one zirconium atom on an unsupported GaS monolayer with one sulfur vacancy on the upper side, at its adsorption site for approach from above, sheet supercell of 63 atoms; HSE06+rVV10 on r²SCAN+rVV10 geometries; highest occupied eigenvalue aligned to the electrostatic vacuum potential on the atom's side -5.42 eV; LUMO energy relative to the vacuum level on the atom's side -3.69 eV
gaseous Mg(OH)(acac), name: (acetylacetonato)(hydroxo)magnesium; binary-encounter-Bethe (BEB) theory on G0W0 levels//ωB97X-D3(BJ) (remark: not checked against measurements); Maxwellian-averaged ionization rate coefficient at an electron temperature of 2 eV 4.7e-16 m³/s; Maxwellian-averaged ionization rate coefficient at an electron temperature of 3 eV 3.7e-15 m³/s; Maxwellian-averaged ionization rate coefficient at an electron temperature of 5 eV 2.4e-14 m³/s; Maxwellian-averaged ionization rate coefficient at an electron temperature of 10 eV 1.3e-13 m³/s
(0001)-oriented α-Al2O3 with a hydroxylated surface (15.3 bridging OH sites/nm²), band of the symmetric C-H stretch of CH3 bonded to N (2 modes per cell) at the reacting site before the step O-H* + O-SiMe2(NMe2)* → (O)2SiMe2* + HNMe2 (earlier: SiMe2(NMe2)2 binds at O-H and loses NMe2 as HNMe2), 1.4 nm² per periodic cell; GGA-PBEsol (remark: such values missed their lab check in r2SCAN+rVV10); harmonic freq. (intensity-weighted avg.) 2869 1/cm
Zn at the Σ9 (114)[1-10] symmetric tilt grain boundary in fcc Rh, one solute atom per 1.23 nm²; GGA-PBEsol (remark: only its sign in r2SCAN was checked against measurements; the fracture surfaces are metastable); free-surface minus interface segregation energy per solute atom (Rice-Wang, negative = embrittling), with the solute at its as-cleaved surface site -0.06 eV
O3 adsorbed on bare β-Si3N4(10-10), coverage 0.76 per nm², intact; rev-vdW-DF2//r²SCAN+rVV10 (remark: not checked against measurements; a bond of the surface opens); E_ads (negative for stable adsorption) -6.25 eV
reaction RuCp2* → Ru(Cp)* + (Cp)* on Al-terminated RuAl(100) precovered with 16.1 H per nm², slab cell with a surface area of 1.61 nm²; RPBE//rev-vdW-DF2 (remark: the saddle is mainly another motion than the bond's breaking; it binds differently on the clean surface; the clean surface's value is doubtful); change in transition-state energy from the clean surface, with both energies relative to the gas -1.17 eV
an O vacancy with added H and F near the interface of amorphous Al2O3 on amorphous SiO2, 0.6 Å into the amorphous Al2O3 from interface 1; r²SCAN (remark: one site in one model; this method missed its lab check); O–H interatomic distance, q = +2 0.969 Å; harmonic O–H stretching wavenumber in charge state +2 3674 1/cm; anharmonic ν̃(O–H) stretch, charge state +2 3490 1/cm; harmonic ω(O-D) at charge state +2 2675 1/cm; O-D local vibrational mode (LVM) frequency with anharmonic correction, charge state +2 2576 1/cm
aminated monoclinic HfO2(001) with 3.8 bridging NH2 and 3.8 bridging OH per nm², band of the symmetric C-H stretch of CH3 bonded to Si (3 modes per cell) at the reacting site after the step N-H* + SiMe3(NMe2) → N-SiMe3* + HNMe2, 1.1 nm² per periodic cell; r²SCAN+rVV10 (remark: such values missed their lab check in r2SCAN+rVV10; the product may have lower forms); harmonic freq. (intensity-weighted avg.) 3000 1/cm; anharmonic vibrational frequency in the Morse approximation 2871 1/cm; harmonic vibrational frequency upon H-to-D isotopic substitution 2156 1/cm
aqueous cleavage of the Ge-O bond of Ge(GeH3)3-OGeH3 (a cluster model of germanium's native oxide) by F⁻, plus 3 explicit H2O, etchant conc. 1 M, proceeding associatively; ωB97M-V/SMD//B3LYP-D4 (remark: this method missed its lab check; rough, as its top isn't a saddle); ΔE‡_elec(gas) contribution to ΔG‡ (25 °C) -51.7 kJ mol⁻¹; continuum solvation term of the activation Gibbs energy ΔG‡ at 25 °C 65.6 kJ mol⁻¹; zero-point component ΔE_ZPE of the Gibbs activation energy at 25 °C 7.8 kJ mol⁻¹; thermal enthalpy component of the free energy barrier at 25 °C -4.1 kJ mol⁻¹; entropy term (-TΔS) of the free energy barrier at 25 °C 66.6 kJ mol⁻¹
NaCl-type GaN with 12.5% Ca and 12.5% Sn substitution on the cation sublattice, fully relaxed Ga36Ca6Sn6N48 supercell, one special quasi-random structure; DFT-LDA (remark: the same calculation in r2SCAN+rVV10 missed its lab check); energy relative to the wurtzite-type (B4) structure 536.1 meV per formula unit
RhSi (rhodium silicide) [Pnma, #62], antisite mixing between the sublattices, LRO parameter 0.50, ordered = 1, random = 0; GGA-PBEsol (remark: the lattice partly rebuilt itself on relaxing; a cell changed shape, which a film might not allow; not fully relaxed); DOS at E_F 0.38 states/(eV atom); per-atom energy increase over the pristine crystal 0.278 eV atom⁻¹
amorphous In-Ga-Zn oxide (In:Ga:Zn = 1:4:1), O atom (bonded to 2 Ga and 1 Zn; 2.54 Å from the defect) at an O vacancy holding one H (charge -1; as H on metal; the missing O was bonded to 3 Ga and 1 Zn; nearest metals Ga at 1.5 Å, Ga at 1.8 Å, Zn at 2.2 Å, Ga at 2.4 Å and Zn at 3.4 Å); LAK on r²SCAN geometries (remark: such values missed their lab check; a learned potential made the glass; it may ionize in a larger cell; metals trap two of the electrons, and in HSE06 such forms are almost never as stable as charge +1); ¹⁷O quadrupolar coupling constant C_Q 5.37 MHz